{"formula": "O2 on Os(0001) with 3/8 ML of preadsorbed O away from the pair", "xc": "r²SCAN (VASP, free layers: 2, k points: 12, layers: 4, spin orbit: False)", "O2 dissociation barrier height [eV]": 0.00, "O2 dissociative chemisorption energy [eV]": -4.02, "work function of the surface before the arrival of O2 [eV]": 5.59}
{"formula": "Σ13(510) boundary in molybdenum decorated with sulfur at interstitial void 3", "xc": "r2SCAN", "volume expansion per unit boundary area [Å]": 0.561, "grain boundary specific resistivity [fΩ m²]": 0.971}
{"formula": "In_Si in the film at the a-Ti0.50Si0.50/Si interface (wide sample 10, site 10, coordination: 4 Ti, 3 Si)", "xc": "r2SCAN", "volume expansion caused by the dopant [Å³]": 10.4, "residual ΔE after dopant removal [eV]": 0.00018, "magnitude of the volume change remaining once the dopant is removed [Å³]": 0.36}
{"formula": "O adsorbed on monolayer Rh on Ru(0001) after exposure to 100 L of O2 at 300 K", "xc": "r²SCAN (VASP)", "differential E_ads(O) at final coverage [eV]": -1.77, "average adsorption energy E_ads per oxygen adatom [eV]": -1.90}
{"formula": "Sn-doped a-Ni0.50(Si,Ge)0.50/Si0.5Ge0.5 contact (sample 2, dopant on Ge site 4 in plane 3, next to 4 Si)", "xc": "HSE06 + SOC", "segregation energy with respect to a bulk site [eV]": -0.1, "electron SBH shift [eV]": 0.006}
{"formula": "S in a void on the film side of the a-Ti0.50(Si,Ge)0.50/Si0.5Ge0.5 interface (sample 3, site 1, coordinated by 1 Ti, 3 Ge and 2 Si)", "xc": "r²SCAN (our DFT code, on VASP's structure, k points: 4)", "segregation energy with respect to a bulk site [eV]": -2.23, "electron SBH shift [eV]": 0.102}
{"formula": "oxygen on a monolayer of Mo on W(110)", "xc": "the mean of r²SCAN and BEEF-vdW", "adsorption energy of oxygen at a coverage of 1/4 ML [eV]": -4.31, "differential adsorption energy of oxygen on going from 1/4 to 1/2 monolayer [eV]": -4.02, "adsorption energy E_ads of the O added between 1/2 and 1 ML [eV]": -3.45, "work function at 1/4 ML relative to the clean surface [eV]": 0.12, "O–surface stretching frequency at 1/4 ML [1/cm]": 478, "energy change on swapping the surface and subsurface layers under oxygen [eV atom⁻¹]": 0.13}
{"formula": "(10-15) grain boundary in ruthenium with sulfur replacing the host atom at the more open site", "xc": "PET-MAD (a learned potential, grain ang: 18, relaxed ang: 13)", "segregation energy normalised per defect [eV]": -0.53, "grain-boundary energy γGB [J m-2]": 1.39, "volume expansion per unit boundary area [Å]": 0.649}
{"formula": "GaF insertion into H3Si-SiH3", "xc": "MP2 (PySCF, basis: jun-cc-pV(Q+d)Z)", "singlet-to-triplet excitation energy of the inserting species [kJ/mol]": 394.34}
{"formula": "S substituting for Si in plane 4 (site 8, 4 Si neighbors) at the a-Ti0.50Si0.50/Si interface, wide sample 7", "xc": "HSE06 (VASP, unrelaxed)", "segregation energy with respect to a bulk site [eV]": -0.53, "electron SBH shift [eV]": -0.703}
{"formula": "C for Si in the film (site 12, with 8 Ti and 1 Si as neighbours) at a contact of amorphous Ti0.50Si0.50 on Si, sample 18", "xc": "r²SCAN (our DFT code, unrelaxed)", "segregation energy with respect to a bulk site [eV]": -0.12, "electron SBH shift [eV]": -0.02}
{"formula": "oxygen on +1%-strained Re_ML/Mo(110)", "xc": "r²SCAN (our DFT code, free layers: 2, k points: 12, layers: 4)", "adsorption energy E_ads of the O added between 1/2 and 1 ML [eV]": -2.98}
{"formula": "oxygen on +1.6%-strained Ag_ML/Os(0001)", "xc": "r²SCAN (VASP, free layers: 2, k points: 12, layers: 4)", "adsorption energy of oxygen at a coverage of 1/4 ML [eV]": -0.47}
{"formula": "GB in Ru with boundary plane (21-30)", "xc": "r²SCAN (our DFT code, on a learned potential's structure, mesh ang: 46)", "grain-boundary energy γGB [J m-2]": 1.95}
{"formula": "B for Si in plane 5 (site 1, with 4 Si as neighbours) at a contact of amorphous Ti0.50Si0.50 on Si, sample 26", "xc": "HSE06 (VASP, unrelaxed, k points: 2)", "segregation energy with respect to a bulk site [eV]": -0.88, "electron SBH shift [eV]": 1.03}
{"formula": "elementary boron diffusion step along Si⁰–Si³⁺–O in structure A of the (001)-oriented Si–SiO2 interface (+1 charge state, entry 5 with Si–Si = 2.33 Å and Si–O–Si = 131°)", "xc": "HSE06 (CP2K, on a learned potential's structure)", "net energy change on hopping [eV]": -0.540}
{"formula": "a Σ13(510) grain boundary in Mo", "xc": "r²SCAN (VASP, on a learned potential's structure, cutoff ev: 450, mesh ang: 45, semicore: True)", "grain-boundary energy γGB [J m-2]": 1.965}
{"formula": "gallium impurity occupying silicon site 1 in plane 3, surrounded by 4 Si, at an amorphous Ti0.50Si0.50 contact on silicon (sample 2)", "xc": "r2SCAN", "volume expansion caused by the dopant [Å³]": -0.584, "residual ΔE after dopant removal [eV]": 0.00055, "magnitude of the volume change remaining once the dopant is removed [Å³]": 0.021}
{"formula": "sample 2 of the a-Ti0.33(Si,Ge)0.67/Si0.5Ge0.5 contact stack with As in place of Ge in the film (site 5, coordination shell of 5 Ti, 1 Ge and 1 Si)", "xc": "r²SCAN (our DFT code, on VASP's structure, k points: 4)", "segregation energy with respect to a bulk site [eV]": -1.08, "electron SBH shift [eV]": -0.027}
{"formula": "O/Ag(111) (ε = +5%)", "xc": "BEEF-vdW (VASP)", "adsorption energy of oxygen at a coverage of 1/4 ML [eV]": -0.33, "differential adsorption energy of oxygen on going from 1/4 to 1/2 monolayer [eV]": 0.44}
{"formula": "a Σ11(113) grain boundary in Rh with N in hole 1", "xc": "r2SCAN", "segregation energy normalised per defect [eV]": -0.0600, "grain-boundary energy γGB [J m-2]": 0.42, "volume expansion per unit boundary area [Å]": 0.580}
{"formula": "S migration along Si²⁺-O-Si⁴⁺ at the Si(001)/SiO2 interface (model A, across site 27, Si-O-Si angle 161°)", "xc": "HSE06", "hopping barrier [eV]": 1.59}
{"formula": "Ga diffusion along Si⁴⁺–O–Si⁴⁺ in a-SiO2 (model A, crossing 1, ∠Si–O–Si = 119°)", "xc": "HSE06 (CP2K, on relaxed structures, arrangements: 3, mesh: 1, spin orbit: False)", "net energy change on hopping [eV]": -0.250}
{"formula": "Ir Σ3(112) with O_i at GB site 1", "xc": "r²SCAN (CP2K, on a learned potential's structure, mesh ang: 28, transmission mesh ang: 130)", "grain boundary specific resistivity [fΩ m²]": 0.636}
{"formula": "HF + H3Si-OH reaction", "xc": "CCSD(T) (PySCF, jul-cc-pV(D+d)Z)", "barrier [eV]": 0.760}
{"formula": "O/Al(1 ML)/Ag(111)", "xc": "r²SCAN (VASP, free layers: 3, k points: 16, layers: 6)", "adsorption energy of oxygen at a coverage of 1/4 ML [eV]": -4.49, "O–surface stretching frequency at 1/4 ML [1/cm]": 357}
{"formula": "Ga-doped a-Ti0.50(Si,Ge)0.50/Si0.5Ge0.5 contact sample 4 (dopant on Si site 1, plane 3, coordination: 3 Ge + 1 Si)", "xc": "HSE06 + SOC", "segregation energy with respect to a bulk site [eV]": -0.85, "electron SBH shift [eV]": 0.318}
{"formula": "interfacial Sb diffusion step in Si(110)/SiO2 (model C, entry 46, path Si⁰→Si²⁺→O, r(Si-Si) = 2.36 Å, θ(Si-O-Si) = 141°)", "xc": "HSE06 (CP2K, on relaxed structures, force limit: 0.015)", "hopping barrier [eV]": 0.62}
{"formula": "a Σ7(123) grain boundary in Mo with S in hole 1 and O for its tight atom, in a 2-fold cell", "xc": "PET-MAD (a learned potential, grain ang: 16, relaxed ang: 11)", "segregation energy normalised per defect [eV]": -1.93, "grain-boundary energy γGB [J m-2]": 0.0800, "volume expansion per unit boundary area [Å]": 0.661}
{"formula": "oxygen adsorbed on +2%-strained Ni(111) with a subsurface Co layer", "xc": "HSE06 (our DFT code, k points: 6)", "adsorption energy of oxygen at a coverage of 1/4 ML [eV]": -2.09, "work function at 1/4 ML relative to the clean surface [eV]": 1.1}
{"formula": "Si hopping along O-Si⁴⁺-O at a Si(110)/SiO2 interface, model D (around 25: Si-O-Si 141° and 127°)", "xc": "HSE06 (CP2K, on relaxed structures, arrangements: 3)", "net energy change on hopping [eV]": 0.800}
{"formula": "O hopping along Si⁰-Si¹⁺-O at a Si(001)/SiO2 interface, model A (entry 16: Si-Si 2.34 Å, Si-O-Si 139°)", "xc": "r²SCAN (VASP, on a learned potential's structure, repeats: 2x2x1)", "formation energy E_f relative to the atom in bulk crystalline Si [eV]": -0.38}